Calculated properties

Within PBE, Al2PAs [R3m, No. 160] (ε_[0001] = +3%, uniaxial) (remark: without LO-TO splitting) is found to have a highest zone-center phonon frequency of 396 cm⁻¹.

CdZnSeTe [R3m, No. 160] (+2.4% biaxial strain parallel to (10-10), zero out-of-plane strain) was studied in LDA (remark: without LO-TO splitting), where its highest zone-center phonon frequency equals 175 cm⁻¹.